- tetragonal Zr2Si2SbTe in P4/nmm: r²SCAN incompressibility 55 GPa
- K2SnO3 in Pnma: r2SCAN+rVV10 incompressibility 55 GPa
- monoclinic tantalum diarsenide in C2/m: r²SCAN incompressibility 144 GPa
- TiNb8Ga8Sb7 in P4mm: r2SCAN+rVV10 incompressibility 128 GPa
- trigonal germanium monosulfide in P3m1: r2SCAN+rVV10 incompressibility 27 GPa; vs experiment: GeS (alpha-SnS type, Pnma): bulk modulus = 40.7 GPa
- cubic Mg21Ti6O26 in Fm-3m: r²SCAN incompressibility 175 GPa
- rhombohedral Ti3Cu2C2 in R-3m: r²SCAN incompressibility 165 GPa
- half-Heusler MgPdSb in F-43m: r2SCAN+rVV10 incompressibility 94 GPa
- triclinic Bi3CuW3TeO16 in P1: r²SCAN incompressibility 69 GPa
- trigonal Zr36Cd18N19 in P3m1: GGA-PBEsol incompressibility 132 GPa
- cubic MnCoOsAl in F-43m: r²SCAN incompressibility 199 GPa
- CoAlGe2Te6 in R3: r2SCAN+rVV10 incompressibility 32 GPa